Calculated properties

r2SCAN run on A15 Nb3Ge (space group Pm-3n), (100) surface, ending in half a plane of Nb over Nb2Ge finished: vacuum work function = 3.8 eV
r2SCAN run on zirconium aluminum carbide Zr3Al3C5 (space group P63/mmc), (0001) face, top layer AlC, then Al finished: vacuum work function = 4.4 eV
r2SCAN run on Y-Sc-Mg compound Y5ScMg4 (space group P4/mmm), (100) face, top layer Sc0.5Mg2.5 (out of ScMg4), then 5 Y finished: vacuum work function = 3.4 eV
r2SCAN+rVV10 run on rock-salt ScBi (space group Fm-3m), (111) surface, ending in half a plane of Sc over Bi finished: vacuum work function = 2.8 eV
r2SCAN run on Y-Ag compound YAg2 (space group I4/mmm), (101) face, top layer half a layer of Ag, then Ag finished: vacuum work function = 4.0 eV
r2SCAN run on SrMn7O12 (space group Im-3), (100) surface, ending in 3 O (out of 4 O) over 4 Mn finished: vacuum work function = 5.1 eV
r2SCAN run on yttrium germanide Y4Ge3 (space group I-43d), (211) face, top layer Y, then Y and Ge finished: vacuum work function = 2.4 eV
r2SCAN+rVV10 run on Bi4As3S (space group Pm), (100) surface, ending in 2 Bi over 2 As finished: vacuum work function = 3.8 eV
r2SCAN run on C15 YFe2(100) surface, top layer half a layer of Fe, then Y finished: vacuum work function = 3.2 eV
r2SCAN run on Sc5AsSe4 (space group Immm), (001) surface, ending in ScSe over Se finished: vacuum work function = 3.1 eV
r2SCAN+rVV10 run on yttrium cobalt carbide Y2CoC (space group Immm), (001) face, top layer Y, then CoC finished: vacuum work function = 3.5 eV
r2SCAN run on SrMgPd (space group Pnma), (100) surface, ending in Sr over Mg finished: vacuum work function = 2.5 eV
r2SCAN+rVV10 run on zirconium silicon telluride(001) surface (space group P4/nmm), top layer Te, then Zr finished: vacuum work function = 4.9 eV
r2SCAN run on titanium molybdenum carbide TiMoC2 (space group R-3m), (0001) face, top layer half a layer of Ti, then C finished: vacuum work function = 2.9 eV
r2SCAN run on V-Mo compound V5Mo2 (space group C2/m), (100) face, top layer V, then Mo, V and V finished: vacuum work function = 4.1 eV
r2SCAN run on strontium copper arsenide SrCuAs (space group P63/mmc), (0001) face, top layer half a layer of Sr, then CuAs (remark: The ionisation energy lies outside the usual range, so it may be wrong) finished: vacuum work function = 2.0 eV